DFT results

compound & space group & case & functional & remark & result \\
\hline
a free-standing (001) film of 6 cation layers cut from polar orthorhombic (Pca21) Hf0.5Zr0.5O2 & - & polar axis c, Hf and Zr in alternate planes, 1×2 cell, with 2 × (OH⁻ added on the positive face and H⁺ added on the negative face), doped with 2 La for Hf and 1 O vacancy per 53 Å² cell, dopants in the outermost cation layer at the polarization's positive face & LDA on r²SCAN+rVV10 geometries & the same calculation in r2SCAN+rVV10 missed its lab check; includes a lasting rearrangement of the host; includes a rearrangement of a face with the dopants in the middle & ΔE_seg referenced to the film's central layers (negative if exothermic) -0.799 eV per La \\
a 6-atom Zn cluster on monolayer MoS2 & - & lowest form found, unreacted with the surface & rev-vdW-DF2 & the same calculation in r2SCAN+rVV10 missed its lab check; a larger cell may hold a lower, longer shape & per-atom dissociation energy of the supported cluster into isolated adatoms 0.23 eV; energy cost of splitting off one atom as an isolated adatom 0.46 eV; E_form per atom (vs. bulk metal) 0.72 eV; mean adsorption energy per atom relative to free atoms (positive = exothermic) 0.38 eV; energy to split into supported clusters of 4 and 2 atoms 0.64 eV; energy to split into supported clusters of 3 and 3 atoms 0.52 eV \\
O vacancy with 2 La occupying the place of 2 neighboring Hf in the interfacial region of amorphous HfO2 on amorphous SiO2 & - & 2.7 Å from interface 1 on the amorphous HfO2 side & HSE & one site in one model; a metastable level; includes a wider rearrangement of the stack; involves a charge at which the stack's own anions bond to each other; this method missed its lab check & (+2/+1) charge transition level above the VBM of amorphous HfO2 1.68 eV \\
OH/H-terminated Si0.5Ge0.5(100) (OH on Si and H on Ge of each dimer, alternating sides along the row) & - & surface Ge atom (bonded to H and 2 Ge, and to Cl of the adsorbate; 1.6 Å below the adsorbate-free surface's top heavy atom) beside reacted Cl2 (split into Cl (on Ge) and Cl (on Si)), adsorbate coverage of 0.82 per nm² & r²SCAN+rVV10 & one random arrangement of the alloy; other products may be lower & bonded Ge–H distance 1.55 angstrom; Ge-Ge bond length (min) 2.42 angstrom; largest bond length d(Ge–Ge) 2.44 angstrom; germanium–chlorine bond distance to the adsorbate 2.22 angstrom \\
4H-silicon carbide & - & B dopant on a C site paired with a S dopant on a C site (B_{C}–S_{C}), most stable configuration of each charge state & HSE & not checked against measurements & minimum eigenvalue of the elastic dipole tensor P(q = +1), electron chemical potential at the VBM (positive for a defect that expands the host) 16.8 eV; P2 (principal elastic dipole components ordered P1 ≤ P2 ≤ P3, positive = expansive), q = +1, EF = E_VBM 22.5 eV; maximum principal elastic dipole, charge +1, EF − E_VBM = 0 (positive for expansion) 22.5 eV \\
AlCu3 & Pmmn, no. 59 & free-standing [100] nanowire (d = 0.76 nm), transport along the wire at 300 K, repeat unit Al4Cu12 (16 atoms), axes chosen so that a is shorter than b & PBEsol on rescaled r²SCAN geometries & not checked against measurements & Sharvin conductance 5.19 G₀; Sharvin conductance per unit cross section GSh/A 0.878 ×10¹⁵ S/m²; specific ballistic conductance (G/A) divided by its bulk value 0.832; ratio of electrical conductivity to that of the bulk for a common constant relaxation time 0.775 \\
dissociation of adsorbed RhF6 into adsorbed RhF5 and F on O-precovered Rh(111) (9.9 O atoms per nm²) & - & 1.01 nm² surface supercell & RPBE//rev-vdW-DF2 & the layer rearranges into a higher form than its reference, and a lower one may exist; the barrier may be too high, as the path starts above the reactants' lowest state; the search may have missed a lower arrangement of the layer; no saddle was found on the path & peak energy of the proposed reaction pathway with respect to the adsorbed reactant 1.57 eV \\
an N vacancy near the interface of Al2SiO5 on GaN(0001) & - & 6.1 Å into the GaN from interface 2, the N face, (000-1), of GaN against Al2SiO5, at a site bonded to 4 Ga & HSE & one site in one model; a metastable level; this method missed its lab check & defect transition level (+2/+1) above EV of GaN 0.76 eV; Ec − E(+2/+1), GaN 2.45 eV; (+2/+1) charge transition level above the VBM of amorphous Al2SiO5 1.71 eV; depth of the (+2/+1) defect level below the conduction band edge of amorphous Al2SiO5 4.01 eV; defect transition level (0/-1) above EV of GaN 3.21 eV; Ec − E(0/-1), GaN 0.00 eV \\
intermediate of the gas-phase ligand exchange Ni(acac)2 + AlH(CH3)2 → NiH(acac) + Al(acac)(CH3)2 & - & triplet, with both the old and the new bonds; acac: acetylacetonate & ωB97X-D3(BJ) & - & Ni···Al separation in the additional bonding contact between the reactants 2.69 angstrom; order of the additional nickel-aluminum bond between the two reacting species from Mayer analysis 0.23; Hirshfeld charge of the first reactant fragment 0.12 e; total spin population on the atoms of the first reactant 1.92 \\
a-In–Ga–Zn–O with cation ratio In:Ga:Zn = 5:1:3 & - & O atom (bonded to 2 In and 2 Zn; 2.40 Å from the defect) at an O vacancy (charge +2; the missing O was bonded to 3 In and 1 Zn; nearest metals Zn at 2.2 Å, In at 2.4 Å, In at 2.5 Å, In at 2.6 Å and In at 3.0 Å) & LAK on r²SCAN geometries & such values missed their lab check; a learned potential made the glass & C_Q (e²qQ/h) of ¹⁷O -1.71 MHz \\
ordered AlSb0.5As0.5 & P-4m2, no. 115 & I dopant on an As site (I_{As}), ordered compound, μi set to the pure elements & r²SCAN+rVV10 with HSE06 band edges & not converged with the cell's size; not checked against measurements & formation energy with the Fermi level at midgap 1.63 eV; stable charge state q at midgap EF 2 e \\
H-covered C(111) diamond & - & reaction NH2(g) + H* → NH3(g) (abstraction by a radical) at a surface C atom, surface cell area 0.88 nm² & rev-vdW-DF2//r²SCAN+rVV10 & r2SCAN+rVV10 missed its lab check on barriers & activation energy from the adsorbed state 0.02 eV; TS energy vs. separated reactants -0.21 eV; backward barrier from the adsorbed products 0.49 eV; overall energy barrier including desorption (largest rise from any state to a later one) 0.22 eV \\